When Ag hopping between interstitial positions in rutile germanium dioxide (path: the lowest for long-range travel along one line, charge +2) is calculated with PBEsol (remark: the supercell may bias an open shell's anisotropy; not checked against measurements), the rate of change of the diffusion barrier with equibiaxial tensile strain in the (001) plane is 2 meV/% and the strain derivative of the migration barrier for uniaxial stress along [100] (tensile strain positive) is 1 meV/%.

We ran HSE06 on Ag migration by the interstitial mechanism in anatase TiO2 (space group I41/amd) (path: the lowest for long-range travel, charge +2) (remark: the supercell may bias an open shell's anisotropy; not checked against measurements) and found that its rate of change of the diffusion barrier with equibiaxial tensile strain in the (001) plane is 38 meV/%, its minimum strain derivative of the migration barrier over orientations, uniaxial stress along [100] (tensile strain positive) is -102 meV/% and its largest (most positive) strain coefficient of the migration energy among orientations, under uniaxial tension along [100] is 132 meV/%.

We ran r²SCAN on Co hopping between interstitial positions in monoclinic zirconia (path: the lowest for long-range travel along one line, charge +2) (remark: a change of spin could lower the barrier; a rival form or path lies close; the supercell may bias an open shell's anisotropy; not checked against measurements) and found that its rate of change of the diffusion barrier with equibiaxial tensile strain in the (001) plane is -95 meV/% and its strain derivative of the migration barrier for uniaxial stress along [100] (tensile strain positive) is 12 meV/%.

We ran HSE06 on Co hopping between interstitial positions in zircon-type hafnium silicate (path: the lowest for long-range travel along one line, charge 0) (remark: a rival form or path lies close; the supercell may bias an open shell's anisotropy; not checked against measurements) and found that its rate of change of the diffusion barrier with equibiaxial tensile strain in the (001) plane is -42 meV/%, its minimum strain derivative of the migration barrier over orientations, uniaxial stress along [100] (tensile strain positive) is -23 meV/% and its largest (most positive) strain coefficient of the migration energy among orientations, under uniaxial tension along [100] is -18 meV/%.

We ran HSE06 on Co migration by the interstitial mechanism in rutile SnO2 (space group P42/mnm) (path: the lowest for long-range travel along one line, charge +3) (remark: a change of spin could lower the barrier; the supercell may bias an open shell's anisotropy; not checked against measurements) and found that its rate of change of the diffusion barrier with equibiaxial tensile strain in the (001) plane is -85 meV/% and its strain derivative of the migration barrier for uniaxial stress along [100] (tensile strain positive) is -18 meV/%.